Simulation summary

[HSE] Ge₅Si in P2₁/m, no. 11, (010) slab, d_slab = 6.0 Å, hydrogen termination: distance between the slab's top and bottom atomic planes, not counting H = 3.958 Å, shortest distance between non-H atoms = 2.388 Å